Simulation summary

Within r2SCAN+rVV10, the (105) surface of Nd3Bi2O2 (space group I4/mmm) is found to have an E<sub>vac</sub> − E<sub>F</sub> of 3.86 eV.

a B<sub>2</sub>NbTa<sub>2</sub>(021) slab (space group Cmmm) was studied in r2SCAN, where its E<sub>vac</sub> − E<sub>F</sub> equals 4.51 eV.

The (101) surface of W5Mo (space group Cmmm) was studied in r2SCAN+rVV10, where its E<sub>vac</sub> − E<sub>F</sub> equals 4.35 eV.

The (001) surface of SrOs3RhB4 (space group I-4) was studied in r2SCAN, where its E<sub>vac</sub> − E<sub>F</sub> equals 3.12 eV.

Within r2SCAN, a Re<sub>2</sub>Ta<sub>2</sub>V(151) slab (space group Cmcm) is found to have an E<sub>vac</sub> − E<sub>F</sub> of 4.80 eV.

The (110) surface of Au3Ge5P6 (space group I-43m) was studied in r2SCAN+rVV10, where its E<sub>vac</sub> − E<sub>F</sub> equals 5.22 eV.

The (001) surface of Zr6ON2 (space group Pnnm) was studied in r2SCAN, where its E<sub>vac</sub> − E<sub>F</sub> equals 3.04 eV.

Within r2SCAN, an AuCu3-type Sn<sub>3</sub>Yb(211) slab is found to have an E<sub>vac</sub> − E<sub>F</sub> of 3.86 eV.

a CrB-type manganese monoboride(111) slab was studied in r2SCAN, where its E<sub>vac</sub> − E<sub>F</sub> equals 4.84 eV.

Within r2SCAN+rVV10, a Bi<sub>5</sub>RbTi<sub>3</sub>(0001) slab (space group P6/mmm) is found to have an E<sub>vac</sub> − E<sub>F</sub> of 2.69 eV.

Within r2SCAN, the (0001) surface of Mn3Ni2Zn (space group P-3m1) is found to have an E<sub>vac</sub> − E<sub>F</sub> of 3.98 eV.

an O<sub>9</sub>Ru<sub>2</sub>Sr<sub>5</sub>(001) slab (space group I4/mmm) was studied in r2SCAN, where its E<sub>vac</sub> − E<sub>F</sub> equals 2.42 eV.

Within r2SCAN, a BCoFe(001) slab (space group Fmmm) is found to have an E<sub>vac</sub> − E<sub>F</sub> of 5.05 eV.

Within r2SCAN, an As<sub>4</sub>FeMn<sub>5</sub>(100) slab (space group C2/m) is found to have an E<sub>vac</sub> − E<sub>F</sub> of 4.65 eV.

Within r2SCAN, a Ga<sub>2</sub>HfMoTa<sub>8</sub>(101) slab (space group Cccm) is found to have an E<sub>vac</sub> − E<sub>F</sub> of 3.95 eV.

an AlRuSc<sub>2</sub>(102) slab (space group P4/mmm) was studied in r2SCAN, where its E<sub>vac</sub> − E<sub>F</sub> equals 3.66 eV.